DFT results

* hydroxylated monoclinic HfO2(001), with 7.6 bridging OH per nm², then modified (added HF: 0.9 per nm²), recoil ejection of F from the surface, 8.409 eV primary knock-on atom F, 0.08 Å deeper than the outermost atom, 1 F–Hf bond to the slab, directed along the normal toward vacuum, 1.06 nm² cell, 0 K, one simulation: r2SCAN molecular dynamics (remark: the fragment may still share charge with the slab where its flight was stopped) rise in potential energy 5.95 fs into the simulation 0.99 eV, rise in potential energy 12.42 fs into the simulation 2.25 eV, rise in potential energy 18.31 fs into the simulation 3.05 eV, rise in potential energy 25.99 fs into the simulation 3.78 eV, rise in potential energy 34.31 fs into the simulation 4.37 eV, rise in potential energy 41.67 fs into the simulation 4.77 eV
* Janus monolayer NbOClBr of NbOI2 type with Cl on top and Br on the bottom, undistorted form, lattice and atoms fully relaxed: DFT (PBEsol) (remark: not checked against measurements) energy change on going from the polar form to this one 12.70 meV per 8-atom cell
* W(110) (clean surface), C atom (bonded to H, N and 2 C; one of 2 alike) of intact adsorbed SiH3(NiPr2), at a coverage of 0.88/nm²: PBEsol ΔSCF on r2SCAN+rVV10 geometries (remark: its lab check passed, but had no case like this; partly dissociated, with a bond stretched by over 18%; at best metastable, as a reacted form is lower; the hole is probably overscreened in this small cell; a charge-transfer final state, so the main line may lie higher) C 1s binding energy (referenced to the Fermi level, calibrated to one measured line) 285.80 eV
* alpha-Al2O3 (R-3c), Hf on Al's site next to Mg on Al's site, charge -1, spin 1/2, about C3 symmetry, nucleus: Al with 6 O at 1.86 to 1.99 Å, 3.73 Å from the atom with the most spin: r2SCAN on HSE06 geometries e²qQ/h of ²⁷Al 2.56 MHz, spin density integrated over the atom's Voronoi cell 0.014 electrons
* hydroxylated α-cristobalite SiO2(101) (single silanols, 4.9 OH/nm²), gain peak (mostly the O-H stretch of OH bonded to Hf) in the infrared difference spectrum (after less before, reacting groups only, field normal to the surface, 20 cm-1 line width) of the step Hf-O-H* + InMe3 → Hf-O-InMe2* + CH4 (earlier: HfCl4 binds at O-H and loses Cl as HCl, then H2O replaces the grafted group's Cl with OH, releasing HCl (three times)), simulation cell of 1.6 nm²: r2SCAN+rVV10 (remark: not checked against measurements; the product may have lower forms) IR band strength gained per cell, quoted for a single line with the same peak height 36 km/mol
* ZrSiO4 (No. 141), v(Si), M_tot = 0 μ_B at q = -2, M_tot = 1 μ_B at q = -3, metastable state at q = -2: DFT (r2SCAN) (remark: one charge is never the lowest (negative U)) configuration coordinate displacement ΔQ for the -2/-3 transition 6.70 amu^½ Å, maximum atomic displacement between charge states -2 and -3 1.25 Å
* nitrided SiO2 on 4H-SiC(11-20), N atom (bonded to 3 Si at 1.75 to 1.77 Å; 5.9 Å from the defect's centre; 0.9 Å into the 4H-SiC from the interface) at interstitial H (charge -1; 3.5 Å into the amorphous SiO2 from the interface) in a stack: r2SCAN ΔSCF on HSE06 geometries (remark: atoms' shifts narrowly missed their lab check; one small model of the interface) N 1s core-electron binding energy (CEBE) from the 4H-SiC VBM, with one-line calibration to experiment 396.18 eV
* amorphous CaMgSi2O6, reaction Si-O + HF → Si-F + H-O of one molecule with one Si-O bond, at one 1.6 Å bond picked as typical, with the attacked Si bonded to 4 O, and the leaving O to 1 Si, 1 Mg and 1 Ca at angles of 118° and 144° to the bond: r2SCAN+rVV10 (remark: this method missed its lab check on reaction energies; a learned potential made the glass; other bonds change too; the search is unsure in glasses with a metal; the molecule splits at another bond first) change in Gibbs free energy on reaction at 1 bar per gaseous species and 25 °C 0.23 eV, change in Gibbs free energy on reaction at 1 bar per gaseous species and 400 °C 0.81 eV, change in Gibbs free energy on reaction at 1 bar per gaseous species and 900 °C 1.55 eV